Calculated properties

Compound	Case	Method	Remark	E_B of occupied level 2 (numbered from the HOMO, degenerate levels grouped) [eV]	E_B of occupied level 3 (numbered from the HOMO, degenerate levels grouped) [eV]	E_B of occupied level 4 (numbered from the HOMO, degenerate levels grouped) [eV]	E_B of occupied level 5 (numbered from the HOMO, degenerate levels grouped) [eV]	E_B of occupied level 6 (numbered from the HOMO, degenerate levels grouped) [eV]	E_B of occupied level 7 (numbered from the HOMO, degenerate levels grouped) [eV]
gaseous GaH3(py)	name: trihydrido(pyridine)gallium	G0W0@ωB97X-D3(BJ)//ωB97X-D3(BJ)	not checked against measurements	9.9	10.6	11.4	11.6	14.0	14.0